The reaction [C6H5N]H* + Al(iBu)3 → [C6H5N]Al(iBu)2* + isobutane (Al(iBu)3 = triisobutylaluminium) at a full inhibitor layer of aniline (bound by aniline → C6H6N* + ½ H2; 2.7 per nm²) on clean (110) facet of W (1.48 nm² cell, gas at 10 Pa) was studied in transition-state theory on rev-vdW-DF2//r2SCAN+rVV10 (remark: not checked against measurements; with estimated vibrations), where its Arrhenius activation energy of the reaction from the adsorbed state at 250 °C equals 1.09 eV, its log k (base 10, k in s⁻¹) for the surface reaction from the adsorbed state at 250 °C equals 2.6, its log k_b (base 10, backward reaction, s⁻¹) at 250 °C equals -2.7, its Arrhenius-form activation energy for release of the gaseous product from the surface at 250 °C equals 0.60 eV, its base-10 logarithm of the product desorption rate constant in s⁻¹ at 250 °C equals 10.5 and its log10 of the reactive uptake coefficient at 250 °C equals -5.9. Within transition-state theory on HSE06-D3(BJ)//r2SCAN+rVV10, tricarbonyl(1,3-cyclohexadiene)ruthenium adsorbed on OH-terminated a-WO₃ (4.1 OH/nm²) as a model for tungsten native oxide (1.46 nm² cell) (remark: not checked against measurements; one patch of a glass that a learned potential made) is found to have an Arrhenius activation energy for molecular desorption (250 °C) of 0.83 eV, a decadic logarithm of the molecular desorption rate constant in s⁻¹ at 150 °C of 7.9, a decadic logarithm of the molecular desorption rate constant in s⁻¹ at 250 °C of 9.8, a decadic logarithm of the molecular desorption rate constant in s⁻¹ at 350 °C of 11.1 and a decadic logarithm of the molecular desorption rate constant in s⁻¹ at 450 °C of 12.0. The reaction O-H* + MoCl5 → O-MoCl4* + HCl at a full inhibitor layer of octylphosphonic acid (bound by OctPO3H2 → OctPO3H2*; 4.5 per nm²) on amorphous Al2O3 with 7.2 OH per nm² (1.11 nm² cell) was studied in r2SCAN+rVV10 (remark: not checked against measurements; from a constrained structure, not a true saddle; one patch of a glass that a learned potential made; the reference layer relaxed to a lower form; the slab has a lower form), where its apparent barrier (transition state vs. separated reactants) equals 4.41 eV, its activation energy from the adsorbed state equals 4.99 eV and its ΔE_TS, inhibited minus uninhibited surface, each at its best site equals 5.73 eV. The reaction O-[C3H9Si]* + Cu(hfac)2 → O-Cu(hfac)* + [C3H9Si]hfac (Cu(hfac)2 = bis(hexafluoroacetylacetonato)copper) at a full inhibitor layer of (dimethylamino)trimethylsilane (bound by SiMe3(NMe2) + H* → SiC3H9* + C2H7N; 0.7 per nm²) on methylated amorphous SiO2 (a model of SiOCH), with 2.8 Si-CH3 and 1.4 OH per nm² (1.45 nm² cell, gas at 10 Pa) was studied in transition-state theory on ωB97M-V//r2SCAN+rVV10 (remark: not checked against measurements; an unconfirmed saddle; crowded by its periodic images; one patch of a glass that a learned potential made; the slab may have a lower form; with estimated vibrations), where its log10 of the net turnover frequency in s⁻¹ at 150 °C, neglecting competing reactions equals -13.6, its log10 of the net turnover frequency in s⁻¹ at 250 °C, neglecting competing reactions equals -11.4 and its log10 of the net turnover frequency in s⁻¹ at 350 °C, neglecting competing reactions equals -10.0.